{"formula": "Ba2Sr4Se3Te3", "sg": "C2/m, monoclinic", "xc": "optB86b-vdW", "remark": "doubtful: it includes the strain energy of another functional's geometry", "energy of mixing from Ba2SeTe and Sr2SeTe in the R-3m structure [meV/atom]": 11.61}